DFT results

Compound & Symmetry & System & Method & Remark & Result \\
\hline
NbW$_5$Mo$_4$ (110) & P4/mmm & slab thickness = 8.9 Å & EV93 & doubtful & density of states within about 0.2 eV of the Fermi level 0.762 states/eV per atom \\
SrAg$_2$GeS$_4$ & I222 & silver-site copper (CuAg), 1 of 8 replaced & r²SCAN+D3(BJ) & - & substitution energy -0.02 eV \\